DFT results

DFT-PBEsol gives TaTiCo4Al2 [P4/mmm, no. 123] a density of states within about 0.2 eV of the Fermi energy of 0.564 states/eV per atom, a spin polarization around the Fermi energy of 44.95 %, a largest on-site spin moment of 0.769 μB and a μ_orb of the most magnetic element of 0.029 μB.

EAM (force field) predicts that Au [Fm-3m] (+1.2% uniaxial strain along [110]) has an energy relative to the unstrained structure of 0.540 meV/atom and an axial stress under uniaxial loading (tensile positive) of 0.822 GPa.

hybrid DFT (HSE06) predicts that Ag5Cu3 [P2/m, no. 10] has a formation energy from the elements of 0.06 eV/atom.

r²SCAN+rVV10 predicts that TiNbRh2Cu [Ama2, no. 40] has an atomic volume of 15.4 Å³ per atom.